Computed values

HfSrB2C2(11-20) surface (P-3m1, No. 164) (film thickness 4.4 Å) was studied in PBEsol, where its work function equals 2.68 eV.